r²SCAN run on Ca2Rh2Zn (space group Immm) finished: volume = 20 Å³/atom
r²SCAN run on Ti3Ru6AlSi2 (space group C2/m) finished: volume = 13 Å³/atom